compound & symmetry & functional & remark & highest-frequency Γ mode without LO–TO splitting [cm-1] \\
\hline
ZrTa2Ga4 & I4/mmm & MACE-MPA-0 (machine-learned potential) & without LO-TO splitting & 227 \\